First-principles data

| Crystal | Symmetry | Functional | Remark | Volume [Å³/atom] |
|---|---|---|---|---|
| rhombohedral VMoMnFeAl | R3m, #160 | DFT-r2SCAN | - | 12.4 |
| hexagonal NbAuIn | P63/mmc, #194 | DFT-r2SCAN | - | 18.8 |
| orthorhombic Sc2Pd2Ga | Immm, #71 | PET-MAD-S 1.6 (machine-learned potential) | - | 18.1 |
| monoclinic In3GaAl2AsP5 | Cm, #8 | DFT-HSE06 | - | 23.3 |
| monoclinic CoCu3Ni | Cm, #8 | DFT-PBEsol | - | 10.9 |
| V2Pd2AgAu | C2 | DFT-PBEsol | doubtful | 14.6 |
| tetragonal InAl2As2Sb | I-4m2, #119 | DFT-HSE06 | - | 26.8 |
| rhombohedral Cs5CuSb2 | R-3m, #166 | DFT-PBEsol | - | 42.4 |
| cubic BaY2O4 | Fd-3m, #227 | SevenNet-0 (machine-learned potential) | - | 18.2 |
| trigonal Au5CuSn6 | P-31m, #162 | DFT-PBEsol | - | 21.8 |
| monoclinic K4LiCuAsSb | Cm, #8 | PET-OMat-S (machine-learned potential) | - | 32.1 |
| orthorhombic Mg3Sc4 | Fmmm, #69 | SOGGA11 | - | 25.5 |